Calculations on the band of the O-H stretch of OH bonded to Si (2 modes per cell) at the reacting site before the step O-H* + Si(nPr)Cl3 → O-Si(nPr)Cl2* + HCl on OH-terminated amorphous SiO2 (4.1 OH nm⁻²) (slab model with a cell area of 1.5 nm²) with GGA-PBEsol (remark: one small patch, and a learned potential made the glass) yield a ⟨d⟩ of the stretching bonds of 0.970 Å.
With transition-state theory on r2SCAN+rVV10, we obtain for the reaction Ru(EtCp)2 → C14H17Ru* + H* (by C-H scission; Ru(EtCp)2 = bis(ethylcyclopentadienyl)ruthenium) at a full inhibitor layer of acetic acid (bound by AcOH → C2H3O2* + ½ H2; 6.8 per nm²), less one molecule per cell, on bare Co(0001) slab (supercell area 1.47 nm², p_gas = 10 Pa) (remark: not checked against measurements; with estimated vibrations) a kB T² d ln k/dT for the reaction from the adsorbed state at 250 °C of 1.13 eV, a log10 of the pre-exponential factor for the reaction from the adsorbed state in s⁻¹ at 250 °C of 13.1, a log10 of the surface reaction rate constant relative to the adsorbed state, k in s⁻¹, T = 250 °C of 2.2, a log10(k_rev/s⁻¹) at 250 °C of 5.8 and a log10 of the reaction probability at 250 °C of -13.5.
Calculations on Cl/Ni(111) (single adatom) with r2SCAN+rVV10 (remark: this method missed its lab check on barriers) yield an adatom migration barrier for hopping in the most favourable direction of 0.183 eV.
With r²SCAN, we obtain for an O atom (bonded to 1 In and 2 Ga; 3.01 Å from the defect) at an O vacancy (charge +2; the missing O was bonded to 3 In and 1 Ga; nearest metals In at 2.2 Å, Ga at 2.2 Å, In at 2.4 Å, In at 2.9 Å and Zn at 3.5 Å) in amorphous InGaZnO4 (remark: such values missed their lab check; a learned potential made the glass) an oxygen-17 quadrupolar coupling C_Q of 5.20 MHz and an electric field gradient asymmetry parameter of 0.54.
With LAK ΔSCF on r2SCAN geometries, we obtain for a Zn atom (neighbours O at 1.93, 1.94, 2.00 and 2.05 Å; nearest metal Zn at 2.85 Å; 2.49 Å from the defect) at interstitial H (charge +1; as a hydroxyl; nearest metals Zn at 2.5 Å, Zn at 2.5 Å, Zn at 2.6 Å, Zn at 2.7 Å and Zn at 2.8 Å) in a-In-Zn-O (cation ratio In:Zn = 1:5) (remark: not checked against measurements; a learned potential made the glass; includes a lasting rearrangement of the glass; without the cell's charged background, about 0.2 eV higher per unit of positive charge) a Zn 2p core-level shift (CLS) from the mean Zn binding energy in the pristine film of 0.30 eV.
Calculations on the aqueous cleavage of the Si-O bond of Si(OH)2F-OSiH3 (a cluster model of SiO2) by HCl (3 further explicit waters, etchant at 1 mol/L, its parts already together, a second alternative to the lowest path found, associative path) with r2SCAN-D4/SMD//B3LYP-D4 (remark: this method missed its lab check) yield an overall free-energy barrier ΔG‡ (25 °C, largest climb from the reactants or any earlier minimum) of 92.0 kJ/mol.
Calculations on the elementary step CH3C* → CH2C* + H* on the Si-terminated (011) surface of IrSi (axes b < a < c) with RPBE//rev-vdW-DF2 (remark: not checked against measurements) yield an energy of reaction with all species adsorbed separately of 0.14 eV.
Calculations on hydroxylated rutile SnO2(110), with 4.7 terminal OH and 4.7 bridging OH per nm², after adsorbing 4.7 HCl per nm² (1.29 nm² cell) with RPBE//r2SCAN+rVV10 (remark: sensitive to the slab's thickness) yield a vacuum level shift relative to the unmodified surface, referenced to the electrostatic potential deep in the slab of 0.67 eV.
Calculations on GaAs (F-43m) with Be on 3.12% of the Ga sites (6.9×10²⁰ cm⁻³) (periodic array of neutral dopants, at the undoped r2SCAN lattice, no spin-orbit coupling) with r²SCAN (remark: not checked against measurements) yield a cell volume times rms matrix element of the dopant potential between valence states separated by 0.55 Å⁻¹ and lying 0.27 eV from the band edge of 20 eV Å³.
Calculations on an In atom (neighbours O at 2.03, 2.09, 2.12, 2.24 and 2.26 Å; nearest metal Zn at 3.01 Å; 3.2 Å from the defect) at interstitial H (charge 0; as H on metal; nearest metals Zn at 1.8 Å, Zn at 2.0 Å, In at 2.3 Å, In at 3.0 Å and Zn at 3.1 Å) in a-In-Zn-O (cation ratio In:Zn = 1:3) with HSE06 on r2SCAN geometries (remark: a learned potential made the glass; the structure isn't a minimum in HSE06; this method's Ga and In couplings were 30 to 70% too small in two measured radicals; the isotropic part lacks core polarization; this form is never the stable one in HSE06) yield a ¹¹⁵In isotropic hyperfine coupling constant of -44.3 MHz, a ¹¹⁵In hyperfine interaction along the principal axis of weakest coupling of -43.8 MHz, an intermediate-magnitude principal value of the ¹¹⁵In hyperfine tensor of -44.2 MHz and a largest-magnitude principal value of the ¹¹⁵In hyperfine tensor of -44.9 MHz.
Calculations on the gas-phase dissociation Mo(allyl)3 → Mo(allyl)2 + allyl with B2GP-PLYP-D3(BJ)//ωB97X-D3(BJ) (remark: not checked against measurements; a ground state's spin is unsure) yield a bond dissociation energy (BDE) at 0 K of 2.81 eV.
With r²SCAN, we obtain for a Ga atom (bonded to 4 O at 1.82 to 1.85 Å) in amorphous In-Ga-Zn oxide (In:Ga:Zn = 4:1:1) (defect-free, quenched sample 3) (remark: such values missed their lab check; a learned potential made the glass) a ⁷¹Ga NMR quadrupolar coupling parameter C_Q of 18.8 MHz and an electric field gradient asymmetry parameter of 0.75.
Calculations on the reaction Rh(C2H4)2(Cp)* → Rh(C2H4)(Cp)* + C2H4* on Al/Rh-terminated RhAl(110) with optB88-vdW//rev-vdW-DF2 (remark: the same calculation in rev-vdW-DF2 missed its lab check; only an estimate, as no saddle converged) yield a transition-state energy relative to the adsorbed reactant of 1.42 eV and an ETS − E(gas-phase reactant) of 0.57 eV.
With PBEsol on HSE06 geometries, we obtain for an N vacancy (charge +1; 5.8 Å into the amorphous Si3N4 from the interface; nearest its centre are Si at 1.6 Å, Si at 1.6 Å and N at 2.5 Å) in a stack of layer of SiO2 on top of Si3N4 (remark: atoms' shifts narrowly missed their lab check; one small model of the interface; atoms move off their sites) a Si 2p ΔBE due to the defect (initial state, single atom, r = 2.9 Å from the defect centre) of 0.66 eV, a defect-induced chemical shift of the nitrogen 1s binding energy (initial state, one atom, lower-valued of 2 environments at 3.0 Å from the defect centre) of 0.10 eV, a defect-induced N 1s XPS binding energy shift in the initial-state approximation for the one atom of the higher-valued of 2 types located 3.0 Å from the center of the defect of 1.33 eV, a Si 2p ΔBE due to the defect (initial state, single atom, r = 3.0 Å from the defect centre) of 0.43 eV, a defect-induced chemical shift of the nitrogen 1s binding energy (initial state, one atom, lower-valued of 2 environments at 3.1 Å from the defect centre) of -0.04 eV and a defect-induced N 1s XPS binding energy shift in the initial-state approximation for the one atom of the higher-valued of 2 types located 3.1 Å from the center of the defect of 0.81 eV.
With PBEsol on HSE06 geometries, we obtain for a regular Si-Si bond with added 2 H (charge 0; 0.6 Å into the Si from the interface; nearest its centre are Si at 1.4 Å, O at 1.5 Å and O at 1.6 Å) in a stack of SiO2 on Si(001) (model 3) (remark: atoms' shifts narrowly missed their lab check; one small model of the interface; atoms move off their sites; a lower structure may be missing) a Si 2p ΔBE due to the defect (initial state, single atom, r = 1.4 Å from the defect centre) of -0.18 eV, an O 1s ΔBE due to the defect (initial state, single atom, r = 1.5 Å from the defect centre) of 0.11 eV, an O 1s ΔBE due to the defect (initial state, single atom, r = 1.6 Å from the defect centre) of -0.15 eV, a Si 2p ΔBE due to the defect (initial state, single atom, r = 2.5 Å from the defect centre) of 0.03 eV, an O 1s ΔBE due to the defect (initial state, single atom, r = 2.6 Å from the defect centre) of -0.03 eV and a Si 2p ΔBE due to the defect (initial state, single atom, r = 3.0 Å from the defect centre) of 0.17 eV.
With r2SCAN-D4//ωB97X-D3(BJ), we obtain for the gas-phase dissociative ionization e⁻ + Hguan → (CH3)2CHNHC(N(CH3)2)NC(CH3)2 + H⁺ + 2 e⁻ (parent molecule: N,N'-diisopropyl-N'',N''-dimethylguanidine) a thermodynamic threshold energy at 0 K of 17.07 eV.